Computed values

DFT (PBEsol) run on HfS₂ (space group No. 227), (001) surface, film thickness 7.7 Å finished: surface energy per unit area = 0.6 J/m^2